Simulation summary

1. FeZn13 (space group C2/m): r2SCAN relative change in magnetic moment per unit volumetric strain, (dM/M)/(dV/V) 3.08, bulk modulus (K) 81.5 GPa
2. MgRh3O6 (space group P2/m): r2SCAN relative change in magnetic moment per unit volumetric strain, (dM/M)/(dV/V) 1.94, bulk modulus (K) 210 GPa